## ZnSnPbCl6 (P312)
WC results
conduction-band effective mass: 0.33 m0